Simulation summary

## BAsO₃ [P2₁2₁2₁, No. 19]
r2SCAN results
remark: without LO-TO splitting
ω_max(Γ): 1372 cm-1

## Ga3AsS3 [Pmn21], (010) surface
r2SCAN+rVV10 results
γ_surf: 0.73 J m-2